GeH₃F₂NOS in P1̄, No. 2, at 0.5 gigapascals; r²SCAN+D3(BJ) (remark: doubtful); hole mass (harmonic mean over directions): 4.451 m_e